Simulation summary

[HSE06 + spin-orbit coupling] cubic barium yttrium tantalate, free holes: peak thermoelectric power factor per relaxation time at 300 K = 35 ×10¹⁰ W/(m K² s), peak thermoelectric power factor per relaxation time at 600 K = 62 ×10¹⁰ W/(m K² s), peak thermoelectric power factor per relaxation time at 900 K = 76 ×10¹⁰ W/(m K² s)
[r²SCAN + spin-orbit coupling] LaAgO2 (R-3m), electrons as charge carriers: maximum S²σ/τ at 300 K for abs(S) ≥ 100 μV/K = 10 ×10¹⁰ W/(m K² s)
[r²SCAN + spin-orbit coupling] Li7TaO6 (R3), electrons as charge carriers (remark: The electrons are so heavy that they may hop rather than move in bands, which the calculation assumes): peak thermoelectric power factor per relaxation time at 300 K = 22 ×10¹⁰ W/(m K² s), peak thermoelectric power factor per relaxation time at 600 K = 23 ×10¹⁰ W/(m K² s), peak thermoelectric power factor per relaxation time at 900 K = 22 ×10¹⁰ W/(m K² s)
[HSE06 + spin-orbit coupling] SrMgGe (Pnma), electrons as charge carriers: peak thermoelectric power factor per relaxation time at 300 K = 15 ×10¹⁰ W/(m K² s), peak thermoelectric power factor per relaxation time at 600 K = 46 ×10¹⁰ W/(m K² s), peak thermoelectric power factor per relaxation time at 900 K = 76 ×10¹⁰ W/(m K² s)
[HSE06 + spin-orbit coupling] AgCu2PSe4 (I-42m), holes: maximum S²σ/τ at 300 K for abs(S) ≥ 100 μV/K = 15 ×10¹⁰ W/(m K² s)
[HSE06 + spin-orbit coupling] CdZn4Se4S (Imm2), electrons: peak thermoelectric power factor per relaxation time at 300 K = 1.5 ×10¹⁰ W/(m K² s), peak thermoelectric power factor per relaxation time at 600 K = 4.1 ×10¹⁰ W/(m K² s), peak thermoelectric power factor per relaxation time at 900 K = 7.4 ×10¹⁰ W/(m K² s)
[r²SCAN + spin-orbit coupling] orthorhombic perovskite yttrium indium oxide, electrons as charge carriers: peak thermoelectric power factor per relaxation time at 300 K = 2.6 ×10¹⁰ W/(m K² s), peak thermoelectric power factor per relaxation time at 600 K = 7.2 ×10¹⁰ W/(m K² s), peak thermoelectric power factor per relaxation time at 900 K = 13 ×10¹⁰ W/(m K² s)
[HSE06 + spin-orbit coupling] Sc3GaO6 (R-3), electrons: peak thermoelectric power factor per relaxation time at 300 K = 15 ×10¹⁰ W/(m K² s), peak thermoelectric power factor per relaxation time at 600 K = 21 ×10¹⁰ W/(m K² s), peak thermoelectric power factor per relaxation time at 900 K = 25 ×10¹⁰ W/(m K² s)